Computed values

Compound  Space group  System  Method  Remark  Result
CuAg  P6̄m2, no. 187  on the lattice of PtAg  DFT-LDA  -  DOS within ~0.2 eV of EF 0.313 states/eV per atom; mean carrier speed at the Fermi energy 11.46 10⁵ m/s
dinickel germanide  P6₃/mmc, no. 194  -  DFT (PBEsol)  -  DOS within ~0.2 eV of EF 0.606 states/eV per atom
Pt₃Au  Cmmm, no. 65  -  TM  -  DOS within ~0.2 eV of EF 1.180 states/eV per atom
Pd₅AuIn₂  I4/mmm, no. 139  -  hybrid DFT (HSE06)  doubtful: the average over energy may be far from the value at the Fermi level itself, and can even change the other way  DOS within ~0.2 eV of EF 0.249 states/eV per atom
Ta₂SiGe  Amm2, no. 38  -  hybrid DFT (HSE06)  -  DOS within ~0.2 eV of EF 0.465 states/eV per atom
MgScAuPt  P4mm, no. 99  on the lattice of MgScIrPt  rSCAN  -  DOS within ~0.2 eV of EF 0.391 states/eV per atom; mean carrier speed at the Fermi energy 7.747 10⁵ m/s
YMnPb  P63/mmc  on the lattice of ScMnPb  r2SCAN+rVV10  -  DOS within ~0.2 eV of EF 0.715 states/eV per atom; near-EF spin polarization -44.36 %; largest local magnetic moment (spin contribution) 3.834 Bohr magnetons
Hf₂Sn  I4/mcm, no. 140  -  DFT-LDA  -  DOS within ~0.2 eV of EF 0.368 states/eV per atom